At the HSE06 hybrid DFT level, Zn3Cd intermetallic (Pm-3m, No. 221) shows a calculated band gap of 0.00 eV.
At the r²SCANh level, Rb2SeCl4IBr (I4mm, No. 107) shows a calculated band gap of 2.42 eV.
At the HLE17 level, Ca2CdIBr5 (Cm, No. 8) (+2.4% [010] uniaxial strain, lateral dimensions fixed) shows a calculated band gap of 3.49 eV.
According to TASK, SrMg2As2 (strontium magnesium arsenide) (P-3m1, No. 164) (in the unit cell of SrMg2P2) has a calculated band gap of 2.37 eV.